Simulation summary

PET-OMat-S (machine-learned potential) gives CrRh₂Pb (I4/mmm, No. 139) an atomic volume of 16.2 Å^3/atom.
DFT (PBEsol) predicts that RbLiZnTe₂ (I-4m2, No. 119) has a B_0 of 23 GPa.